Simulation summary

r²SCAN on HSE06 geometries gives a pair made of B incorporated on the Si sublattice and a N-on-O antisite defect in orthorhombic Si₂N₂O (disilicon dinitride oxide) (space group Cmc2₁) (charge 0, spin 1, about C1 symmetry) a net spin on all the B atoms of -0.03 electrons, a net spin on all the N atoms of 1.98 electrons, a net spin on all the O atoms of 0.03 electrons and a net spin on all the Si atoms of 0.02 electrons.
DFT-r2SCAN gives the Ta_Mo-H_i pair in cubic Mo (molybdenum) (space group Im3̄m) (108-site supercell, 2.85 Å apart, sharing 2 host neighbours, H beside 4 Mo) a change in the relaxation volume on pairing of 0.0 Å³, a largest displacement of a host atom of 0.08 Å, a Bader charge of Ta of 0.62 e, a shortest Ta-Mo distance of 2.75 Å, a displacement of Ta off the lattice site of 0.01 Å and a Bader charge of H of -0.53 e.
r²SCAN+rVV10 gives Sb_5/TiO₂(110) (rutile, clean surface) (lowest heaped or upright form) (remark: depends on the slab's thickness) a shortest Sb-Sb distance within the cluster of 2.83 Å, a shortest distance to a surface O atom of 2.04 Å, a net Bader charge on the cluster of 0.82 e, a net Hirshfeld spin moment on the cluster of 0.0 μB and an adhesion energy against the free cluster frozen in this shape (positive if bound) of 2.02 eV.
PBEsol on HSE06 geometries predicts that a pair made of N incorporated on the O sublattice and N incorporated on the O sublattice in zircon (ZrSiO₄) (charge -1, spin 1/2, about C1 symmetry) (remark: this charge is never the stable one) has a net spin on all the N atoms of 0.84 electrons, a net spin on all the O atoms of 0.14 electrons, a net spin on all the Si atoms of 0.02 electrons and a net spin on all the Zr atoms of 0.01 electrons.
DFT-r2SCAN gives an O atom (bonded to 2 In and 2 Zn; 3.02 Å from the defect) at interstitial H (charge +1; as a hydroxyl; nearest metals Zn at 2.5 Å, Zn at 2.5 Å, In at 2.7 Å, In at 2.7 Å and In at 2.8 Å) in amorphous ternary oxide containing indium and zinc in a mole ratio of 5 to 1 (remark: such values missed their lab check; a learned potential made the glass; the sign means little, as η is near 1) a quadrupole coupling C_Q of ¹⁷O of -1.90 MHz and a field-gradient asymmetry η of 0.94.
HSE06 on r²SCAN+rVV10 geometries gives monoclinic (P21/c) HfO2 with La on 6.25% of the cation sites and Nb on 6.25% of the cation sites (clamped to the polar phase's (001) plane at +2% biaxial strain, in its own lowest orientation, one quasi-random Hf28La2Nb2O64 cell) (remark: not checked against measurements) an energy relative to the polar Pca21 film of -74.7 meV per formula unit.
RPBE gives Mo/Al(111) (single adatom, 3% biaxial tensile strain) (remark: the same calculation in r2SCAN+rVV10 missed its lab check on metal adatoms; functionals disagree on its spin) an adsorption energy from the free atom (negative if bound) of -3.197 eV.
harmonic transition-state theory on RPBE//rev-vdW-DF2 gives MoCl* dissociation to Mo* + Cl* on Si-terminated Mo₃Si(110) at a preadsorbed O density of 5.9 nm⁻² (1.35 nm² cell) (remark: the barrier may be too high, as the path starts above the reactants' lowest state; the layer rearranges into a higher form than its reference, and a lower one may exist) a log10 of the forward rate constant in s⁻¹ (200 °C) of 0.6, a log10 of the forward rate constant in s⁻¹ (300 °C) of 2.6 and a log10 of the forward rate constant in s⁻¹ (400 °C) of 4.0.
r²SCAN+rVV10 gives Fe incorporated on the Bi sublattice in rhombohedral dibismuth tritelluride a unpaired electrons (charge 0) of 5, a unpaired electrons (charge -1) of 4, a local moment on the Fe atom (charge 0, in its PAW sphere) of 3.63 μB and a local moment on the Fe atom (charge -1, in its PAW sphere) of 3.40 μB.
DFT-r2SCAN gives an O atom (of a hydroxyl; neighbours Zn at 2.06 Å (which has 4 O), In at 2.08 Å (5 O), Zn at 2.14 Å (5 O); H at 1.037 Å; 1.04 Å from the defect) at interstitial H (charge +1; as a hydroxyl; nearest metals In at 2.4 Å, Zn at 2.4 Å, Zn at 2.5 Å, Zn at 2.6 Å and Zn at 2.7 Å) in amorphous In-Ga-Zn oxide (In:Ga:Zn = 2:1:3) (remark: such values missed their lab check; a learned potential made the glass) a quadrupole coupling C_Q of ¹⁷O of 3.63 MHz and a field-gradient asymmetry η of 0.47.
DFT-r2SCAN gives Ru on Si's site at the perfect screw dislocation in Si (space group Fd-3m) (Burgers vector 1/2⟨110⟩, line along ⟨110⟩, core structure: glide set, reconstructed with a double period, one defect per 15.4 Å of line) (remark: this method missed its lab check) a binding energy to the dislocation (positive if they attract, charge 0) of 0.16 eV.
DFT-r2SCAN predicts that a primary N recoil in BN (boron nitride) (hexagonal BN structure, bonded to 3 B, 192-atom cell at 0 K, at r2SCAN+rVV10's lattice, kicked along [1 -0.27 -0.73 -0.74], 64° from pointing at a bonded neighbour, on a line that passes 0.7 Å from the B atom 4.0 Å ahead, one trajectory after a recoil of 29.7 eV) (remark: not checked against measurements) has an energy stored in the relaxed damage of 9.35 eV.
DFT-r2SCAN predicts that wurtzite CdS (P63mc) with I on 6.25% of the S sites (1.2×10²¹ cm⁻³) (periodic array of neutral dopants, at the undoped r2SCAN+rVV10 lattice, no spin-orbit coupling) (remark: not checked against measurements) has a Fermi level above the conduction band edge (undoped host with as many electrons in jellium) of 1.357 eV.
one-shot HSE06 on r²SCAN+rVV10 orbitals and geometries gives a free-standing (100) film of 6 cation layers cut from polar orthorhombic (Pca21) ZrO2 (polar axis c, 1×2 cell, bare, doped with 1 Ce for Zr per 51 Å² cell, dopants in the second cation layer) (remark: not checked against measurements) a solution energy (taking up fluorite CeO2 and giving off monoclinic ZrO2) of 0.413 eV per Ce.
PBEsol on rescaled r²SCAN geometries predicts that a suspended (0001)-oriented film, 2.4 nm in thickness, of hexagonal TaSi₂ (tantalum disilicide) (space group P6₂22) (11 atomic layers) (remark: not checked against measurements) has an excess energy over the bulk crystal (0 K) of 0.194 eV/atom and an excess energy per nominal surface area (0 K) of 2.61 J/m².
HISS gives an O vacancy near the o-HfO₂(100)/a-SiO₂ interface (3.3 Å into the amorphous SiO2 from interface 2, at a site bonded to 2 Si) (remark: one site in one model; a metastable level in HSE06; the same calculation in HSE06 missed its lab check) a transition level above valence band of orthorhombic HfO2 (+2/+1) of 2.86 eV and a transition level above valence band of orthorhombic HfO2 (+1/0) of 1.44 eV.
BEEF-vdW on rescaled rev-vdW-DF2 geometries predicts that outward diffusion of N at the Si/Ti-terminated C54-TiSi2(131) surface (axes a < b < c, the most weakly bound atom of an adsorbed layer of 5.4 N atoms/nm² (4 per cell), with the others left on the surface, from its most stable site 2.15 to 4.3 Å deep to that up to 2.15 Å deep) (remark: not checked against measurements) has an overall barrier (without zero-point energy) of 1.29 eV.
transition-state theory with Eckart tunneling on ωB97M-V//ωB97X-D3(BJ) gives the gas-phase proton-transfer reaction MoCl₃I + HI → MoCl₂I₂ + HCl (remark: this method missed its lab check on rates; part of the path wasn't followed, so the barrier may be higher) a log10 of the reaction probability per collision (100 °C, high-pressure limit) of -11.3, a log10 of the reaction probability per collision (200 °C, high-pressure limit) of -9.8, a log10 of the reaction probability per collision (300 °C, high-pressure limit) of -8.7 and a log10 of the reaction probability per collision (400 °C, high-pressure limit) of -8.0.
r²SCAN molecular dynamics gives the recoil ejection of F from the surface of amorphous HfO2 with 6.7 OH per nm², then modified (added HF: 0.8 per nm²) (kick along the outward normal to the F atom, which has 1 F-Hf bond to the surface and lies 0.48 Å below the highest atom, 1.19 nm² cell at 0 K, one trajectory after a recoil of 8.904 eV) (remark: the fragment may still share charge with the slab where its flight was stopped; a learned potential made the glass) a gain in potential energy (at 5.79 fs) of 1.06 eV, a gain in potential energy (at 12.06 fs) of 2.34 eV, a gain in potential energy (at 17.75 fs) of 3.13 eV, a gain in potential energy (at 25.09 fs) of 3.88 eV, a gain in potential energy (at 33 fs) of 4.46 eV and a gain in potential energy (at 39.98 fs) of 4.83 eV.
DFT-r2SCAN predicts that a Ga atom (bonded to 4 O; 3.29 Å from the defect) at an O vacancy holding two H (charge +2; as one H on metal and a hydroxyl; the missing O was bonded to 2 Ga and 1 Zn; nearest metals Zn at 1.7 Å, Ga at 1.8 Å, Ga at 3.1 Å, Ga at 3.3 Å and Ga at 3.3 Å) in amorphous ternary oxide containing gallium and zinc in a mole ratio of 2 to 1 (remark: not checked against measurements; a learned potential made the glass; includes a lasting rearrangement of the glass; without the cell's charged background, about 0.2 eV higher per unit of positive charge; with the core hole its sign may differ) has an initial-state Ga 1s binding-energy shift (relative to its element's mean in the defect-free film) of -0.34 eV and an initial-state Ga 1s binding-energy shift (relative to the same atom without the defect) of 0.09 eV.
DFT (LDA) predicts that a bilayer of GaSe-type Ga2SSe (Se-Ga-Ga-S from the bottom) on PtSe2 in AbC AccA stacking (sites lettered from the bottom, anions in capitals, strained to a common lattice) (remark: not checked against measurements) has a valence band maximum relative to the vacuum above of -5.531 eV and a conduction band minimum relative to the vacuum above of -4.394 eV.
r²SCAN+rVV10 gives a bilayer of boron phosphide on MoSSe (S-Mo-Se from the bottom) in AbA Ab stacking (sites lettered from the bottom, anions in capitals, strained to a common lattice) (remark: not checked against measurements) an energy relative to AbA Bc stacking of 45.72 meV per unit cell, an interlayer spacing between the facing atomic planes of 3.795 Å and an electrostatic potential step (vacuum above minus below) of 830.4 mV.
HISS predicts that a pair made of B incorporated on the Al sublattice and a H interstitial in 2H-aluminium nitride (net spin 0 μB at charge +1 and 1 μB at charge 0) (remark: one charge is never the lowest (negative U); such values missed their lab check) has a relaxation energy (charge +1, from the geometry of charge 0) of 1.40 eV, a Huang Rhys factor (charge +1, from the geometry of charge 0) of 16, an effective phonon energy (charge +1, along the +1/0 configuration coordinate) of 84 meV, a relaxation energy (charge 0, from the geometry of charge +1) of 0.93 eV, a Huang Rhys factor (charge 0, from the geometry of charge +1) of 12 and an effective phonon energy (charge 0, along the +1/0 configuration coordinate) of 75 meV.
transition-state theory with Eckart tunneling on ωB97M-V//ωB97X-D3(BJ) gives the gas-phase ligand exchange SiCl(CH3)3 + SiCl(CH3)3 → SiCl2(CH3)2 + Si(CH3)4 (remark: not checked against measurements; one step's saddle wasn't found in DFT) a log10 of the reaction probability per collision (100 °C, high-pressure limit) of -37.3, a log10 of the reaction probability per collision (200 °C, high-pressure limit) of -30.6, a log10 of the reaction probability per collision (300 °C, high-pressure limit) of -26.3 and a log10 of the reaction probability per collision (400 °C, high-pressure limit) of -23.2.